Simulation summary

formula; space group; system; functional; remark; result
pair of neutral He and Si atoms in vacuum; -; lowest state found, E(AB) − E(A) − E(B); scalar-relativistic MP2; not checked against measurements; "interaction energy (2 Å apart) 0.290 eV; interaction energy (2.2 Å apart) 0.144 eV; interaction energy (2.4 Å apart) 0.064 eV; interaction energy (2.6 Å apart) 0.023 eV"
Si(111) with a single hydrogen atom chemisorbed on each first-layer silicon atom; -; etch step (*Si)SiHCl2 → *SiH + SiCl2(g) (SiCl2 leaving), periodic slab with a lateral area of 1.15 nm²; r²SCAN+rVV10; -; length of the new Si-H bond in the product 1.50 Å
HfO2; Pca21; Y on Hf's site, net spin 2 μB at charge +1 and 1 μB at charge 0; HSE06 hybrid DFT; "the same atoms are lower as another defect; the carrier changes its orbital on the way; from an extrapolated curve; such barriers missed their lab check, and real ones can be far lower"; "classical capture barrier from the configuration-coordinate curves (hole capture at charge 0) 0.09 eV; Marcus capture barrier (hole capture at charge 0) 0.11 eV"
tantalum metal (Ta); Im3̄m, #229; substitutional beryllium; PBEsol + defect scattering theory; -; residual resistivity in the dilute limit 4.83 μΩ cm per at.%
3-atom Ta cluster on bare Ti-terminated TiN(111); -; energetically preferred flat adsorption geometry; DFT (PBEsol); "includes a change of the slab's own moment; the slab's magnetism may be an artefact"; "shortest Ta-Ta distance within the cluster 2.65 Å; shortest distance to a surface Ti atom 2.60 Å; net Bader charge on the cluster -1.51 e; net Hirshfeld spin moment on the cluster 0.0 μB; adhesion energy against the free cluster frozen in this shape (positive if bound) 12.28 eV"
a-In₂O₃; -; "O atom (bonded to 4 In; 3.38 Å from the defect) at interstitial H (charge +1; as a hydroxyl; nearest metals In at 2.5 Å, In at 2.6 Å, In at 2.7 Å, In at 2.8 Å and In at 3.0 Å)"; r2SCAN meta-GGA; "such values missed their lab check; a learned potential made the glass"; "quadrupole coupling C_Q of ¹⁷O -3.38 MHz; field-gradient asymmetry η 0.45"
one He atom on free-standing monolayer 1H-WS2 with two S vacancies, one in each face and as close as they can be; -; -; rev-vdW-DF2 on r²SCAN+rVV10 geometries; "r2SCAN+rVV10 missed its lab check on the few such cases measured; bonds of the sheet break open; partly strain, at r2SCAN+rVV10's lattice constant"; "energy relative to the free gas (at the transition state for passing through) 4.68 eV; barrier to pass through the sheet from its physisorption well 4.71 eV"
(101̄0) slab in vacuum with 6 cation layers cleaved from bulk wurtzite ZnO (space group P6_3mc); -; clean slab; r²SCAN+rVV10; "not checked against measurements; the k-mesh can miss a band edge"; "ionisation energy (mean of both faces) 5.92 eV; electron affinity (mean of both faces) 4.81 eV; theoretical band gap (counting any surface states) 1.10 eV"
wurtzite Zn0.67Mg0.33O with Ce on 2.08% of the cation sites and compensating vacancies on 2.08% of the cation sites; -; stress-free, one quasi-random Zn30Mg16CeO48 cell; HSE06 hybrid DFT; not checked against measurements; "lattice constant a 3.254 Å; lattice constant c 5.208 Å"
amorphous 1:1:4 indium-gallium-zinc oxide; -; O atom (bonded to 1 In and 3 Zn at 1.96 to 2.22 Å), melt-quench model no. 1, without defects; HSE06 on r²SCAN geometries; "such values missed their lab check; a learned potential made the glass"; quadrupole coupling C_Q of ¹⁷O -3.60 MHz
amorphous InGaZnO4 (cooled at 270 K/ps); -; "In atom (bonded to 6 O; 2.37 Å from the defect) at an O vacancy (charge +2; the missing O was bonded to 3 In and 1 Zn; nearest metals In at 1.8 Å, Zn at 2.2 Å, In at 2.4 Å, In at 2.6 Å and Zn at 3.3 Å)"; r2SCAN meta-GGA; "not checked against measurements; a learned potential made the glass; includes a lasting rearrangement of the glass; without the cell's charged background, about 0.2 eV higher per unit of positive charge; with the core hole its sign may differ"; "initial-state In 1s binding-energy shift (relative to its element's mean in the defect-free film) 0.06 eV; initial-state In 1s binding-energy shift (relative to the same atom without the defect) 0.15 eV"
[Zn(C₃H₄N₂)(OH)(H₂O)₃]⁺(aq); -; "trigonal bipyramidal, singlet, ligand bound by 1 ring N, protonated at ring N; ligand, in any protonation state: pyrazole"; ωB97M-V/SMD//B3LYP-D4 with 12 explicit outer waters; -; total intrinsic atomic orbital charge on the outer waters 0.13 e
amorphous 1:1:2 indium-gallium-zinc oxide; -; mean spectrum of 8 random O atoms, quenched, defect-free, sample ID 1, 1 eV broadening applied, energy calibrant: measured ZnO peak; LAK with a full core hole on r²SCAN geometries; "not checked against measurements; a learned potential made the glass"; peak cross-section of the O K-edge absorption (the only peak) 0.90 Mb
HfO₂ (polar orthorhombic Pca2₁) doped with Mg on 3.12% of the cation sublattice and charge-balanced by vacancies on 1.56% of O sites; -; (111) growth plane, 0% biaxial strain, disorder represented by a single quasi-random Hf₃₁MgO₆₃ supercell; DFT-LDA; not checked against measurements; theoretical band gap (counting any defect levels) 3.72 eV
clean gold (111) surface; -; ordered monolayer of the thiol C6HF5S (R-SH → RS* + ½ H2, R = pentafluorophenyl), 2.75 molecules/nm², 1 per cell; rev-vdW-DF2; "without the metal adatoms that real thiolates bind; without the herringbone reconstruction"; "mean number of bonds to the surface 2 per molecule; mean bond length from the molecule's S to the surface's Au 2.51 Å"
pair of neutral Se and Cs atoms in vacuum; -; lowest state identified, atoms colliding head-on, vs. initial relative kinetic energy; scalar-relativistic MP2; not checked against measurements; "distance of closest approach (at 1 eV) 2.172 Å; distance of closest approach (at 3 eV) 2.048 Å; distance of closest approach (at 10 eV) 1.811 Å; distance of closest approach (at 30 eV) 1.535 Å; distance of closest approach (at 100 eV) 1.219 Å; distance of closest approach (at 300 eV) 0.937 Å"
gaseous Cu(NMe2)2⁻; -; anion of: bis(dimethylamido)copper; ωB97M-V//ωB97X-D3(BJ); -; ground-state spin multiplicity 1
gas-phase reaction GeH3(NCO) → GeH2 + HNCO; -; -; r²SCAN-D4//PBE0-D3(BJ); not checked against measurements; activation enthalpy at 298 K (one step) 226.2 kJ/mol
Ru; P63/mmc; Ag on Ru's site at the I1 stacking fault on (0001); RPBE on r²SCAN geometries; "not checked against measurements; the reference site may not be converged"; segregation energy (on the site nearest the fault plane, negative if bound) -0.434 eV
amorphous ternary oxide containing gallium and zinc in a mole ratio of 1 to 5; -; "O atom (bonded to 1 Ga and 2 Zn; 3.02 Å from the defect) at an O vacancy holding one H (charge -1; as H on metal; the missing O was bonded to 4 Zn; nearest metals Zn at 1.4 Å, Zn at 1.6 Å, Zn at 1.8 Å, Zn at 2.2 Å and Zn at 3.6 Å)"; r2SCAN meta-GGA; "such values missed their lab check; a learned potential made the glass; metals trap two of the electrons, and in HSE06 such forms are almost never as stable as charge +1; the sign means little, as η is near 1"; "quadrupole coupling C_Q of ¹⁷O 3.42 MHz; field-gradient asymmetry η 0.94"
pair of neutral Ne and Tc atoms in vacuum; -; lowest state identified, atoms colliding head-on, vs. initial relative kinetic energy; scalar-relativistic LDA; not checked against measurements; "distance of closest approach (at 1 eV) 1.972 Å; distance of closest approach (at 3 eV) 1.721 Å; distance of closest approach (at 10 eV) 1.429 Å; distance of closest approach (at 30 eV) 1.185 Å; distance of closest approach (at 100 eV) 0.903 Å; distance of closest approach (at 300 eV) 0.678 Å"
Ge-O bond breaking by HCl(aq) in GeO₂ modeled as a GeF₃-OGe(OH)₃ cluster; -; associative mechanism, 3 additional explicit waters, preformed etchant complex at 1 mol/L; r²SCAN-D4/SMD//B3LYP-D4; "this method missed its lab check; the change with temperature is unreliable"; log10 of the Eyring rate per bond in s⁻¹ (80 °C, 1 mol/L of preassociated etchant) 9.5
bare amorphous Al2O3; -; reaction Al* + TiCl4(g) → [1 Ti in Al's place, with 1 Cl adsorbed]* + AlCl3(g) at a top Al atom (originally bonded to 3 O), 1.11 nm² cell; ωB97M-V//r²SCAN+rVV10; "not checked against measurements; one patch of a glass that a learned potential made"; reaction energy of the conversion -0.77 eV
gas-phase dissociative ionization e⁻ + Nb(NtBu)(OH) → Nb(OH) + NtBu⁺ (rearranged) + 2 e⁻; -; -; ωB97M-V//ωB97X-D3(BJ); "not checked against measurements; a ground state's spin is unsure"; thermochemical threshold energy at 0 K 11.22 eV